Simulation summary

crystal; space group; theory; result
Ge₂LaMgNi; P4/nmm; r2SCAN; "elastic tensor component C11 157 GPa; elastic tensor component C12 43.9 GPa; elastic tensor component C13 56.7 GPa; elastic tensor component C33 145 GPa; elastic tensor component C44 66.4 GPa; elastic tensor component C66 46.8 GPa"
La4Au3Al; Pmm2; r2SCAN; "elastic tensor component C44 24.2 GPa; elastic tensor component C55 3.6 GPa; elastic tensor component C66 31.6 GPa"